Calculated properties

formula; case; theory; remark; result
a-SiO2 (4.1 OH/nm²); reaction O-H* + SiMe3Cl → O-SiMe3* + HCl (SiMe3Cl = chlorotrimethylsilane), at a gas pressure of 10 Pa, in a 1.45 nm² simulation cell; transition-state theory on optB88-vdW//r2SCAN+rVV10; "r2SCAN+rVV10 missed its lab check on sticking probabilities; one patch of a glass that a learned potential made; the slab has a lower form"; "Arrhenius parameter E_a for the rate constant from the adsorbed state at 250 °C 1.50 eV; log10 of the surface reaction rate constant relative to the adsorbed state, k in s⁻¹, T = 250 °C -3.2; decadic logarithm of the reverse reaction rate constant, k in s⁻¹, at 250 °C -1.0; decadic logarithm of the reaction probability per incident molecule at 250 °C -10.2"
amorphous InGaZnO4 of low density (5.24 g/cm³); O atom (neighbours Ga at 1.83 Å (which has 4 O), Ga at 1.89 Å (5 O), Ga at 1.95 Å (5 O)), defect-free, quenched sample 1; HSE06 ΔSCF on r2SCAN geometries; "not checked against measurements; a learned potential made the glass"; XPS chemical shift ΔE_b of the O 1s level relative to its mean in the defect-free film 0.23 eV